DFT results

- MoW₃S₂Se₆, ultrathin sheet, +2% equibiaxial in-plane strain: GFN1-xTB (tight binding) electron effective mass 0.46 m_e
- Cd₂B₂O₅ (P1̄), +0.5% (010) biaxial strain: PBE+D3 electron effective mass 0.44 m_e
- Zn₃CdSn₂O₈ (Pm): AM05 electron effective mass 0.16 m_e
- ScLuAl2O6 (P-3m1): PBEsol electron effective mass 0.40 m_e
- Pb₂AlNbO₆ (Amm2): PBE (remark: doubtful) electron effective mass 0.84 m_e
- CuAlS₂ (I4̄2d), keeping the CuAlSe₂ lattice: PBE electron effective mass 0.16 m_e [experimental value: unstrained CuAlS2 (I-42d): electron mass 0.12 m_e (single crystal, exciton reflectivity analysis)]
- Pb₃HfZr₂S₉ (Cmmm): r2SCAN electron effective mass 0.33 m_e
- α-quartz GeO₂, biaxially strained by +3% in the (0001) plane, cell otherwise fixed: PBEsol electron effective mass 0.42 m_e
- SnPtS₂Se₂ (P2/m): r2SCAN electron effective mass 0.66 m_e
- alpha-PbO2-type SnO2 (Pbcn): LDA electron effective mass 0.13 m_e [experimental value: SnO2 (P42/mnm): electron mass 0.3 m_e (density-of-states)]
- CaZrO₃ (Pm3̄m), keeping the CaTiO₃ lattice: PBE electron effective mass 0.46 m_e
- SnSSe, ultrathin sheet, uniaxial ε = +1.2% along the shortest lattice translation: optB88-vdW electron effective mass 0.36 m_e
- wurtzite AlP (P6₃mc): PBEsol electron effective mass 0.32 m_e
- 14H-SiC, under uniaxial strain of -1.6% in the [11̄00] direction: r2SCAN electron effective mass 0.46 m_e [experimental value: unstrained SiC (α, P63mc): electron mass 0.6 m_e (averaged effective mass)]
- In₂Al₃P₃As₂ (R3m), biaxially strained by +2.4% in the (0001) plane, cell otherwise fixed: RPBE electron effective mass 0.08 m_e
- Sr₂ZrTiO₆ (Fm3̄m), keeping the Ba₂ZrTiO₆ lattice: PBE electron effective mass 0.66 m_e
- AgTaO₃ (R3̄c), under uniaxial strain of +4.5% in the [11̄00] direction: LDA (remark: doubtful) electron effective mass 0.44 m_e
- Pb₂ZrTiO₆ (Pmm2): PBEsol (remark: doubtful) electron effective mass 1.00 m_e
- Li₈SiGeO₈ (Amm2), uniaxially strained by +1.6% along [010], zero transverse strain: PBEsol electron effective mass 0.63 m_e
- K₂SnCl₆ (Fm3̄m): LDA electron effective mass 0.36 m_e
- Pb₂ZrSnO₆ (P4/mmm): PBE electron effective mass 0.30 m_e
- Ge₈S₃Se₄Te (Pm): GLLB-SC electron effective mass 0.26 m_e
- cubic CsSnBr₃: PBEsol (remark: doubtful: the gap is so narrow that the bands may be inverted) electron effective mass 0.07 m_e
- Li₂TaNbO₆ (C2), under uniaxial strain of +2.4% in the [010] direction: PBEsol electron effective mass 2.10 m_e
- ordered W₀.₂₅Mo₀.₇₅Te₂ (Imm2): rev-vdW-DF2 (remark: doubtful) electron effective mass 0.48 m_e
- TiBr2, sheet: r2SCAN electron effective mass 1.26 m_e
- Sc3In2Al3N8 (C2/m), +1.12% shear strain between [100] and [010]: PBEsol (remark: doubtful: the differences between the cells may be largely numerical noise or rounding) electron effective mass 0.54 m_e
- CdGeTi₂O₆ (R3): PBEsol (remark: doubtful) electron effective mass 1.48 m_e
- CsHgAs3O6 (R3): TPSS electron effective mass 1.02 m_e
- CdHg₅S₆ (C2): LDA (remark: doubtful: it relaxed to a cell whose proportions differ from the given one's by over 8%) electron effective mass 0.45 m_e
- Hf₂ZrSnO₈ (P1), under uniaxial strain of +0.8% in the [001] direction: vdW-DF-C09 (remark: doubtful) electron effective mass 1.42 m_e
- BaTiO₂S (Pmm2): r2SCAN (remark: doubtful) electron effective mass 0.60 m_e